DFT results

RuO(C$_2$H$_4$)F$_3$ adsorbed on the Ru(0001) surface was studied in rev-vdW-DF2, where its net adsorbate charge (Bader partitioning of the electron density) equals -1.79 e, its ΔWF on adsorption, 1.02 nm² per adsorbate equals 0.60 eV and its highest harmonic wavenumber of the adsorbate equals 2997 cm^-1.
AlMeCl2 adsorbed on bare Mo(110) (coverage 0.89 per nm², intact) was studied in r2SCAN+rVV10 (remark: at best metastable, as a reacted form is lower in r2SCAN+rVV10), where its Bader net charge on the adsorbed molecule or its fragments equals -0.29 e and its change in surface work function due to the adsorbate equals -0.10 eV.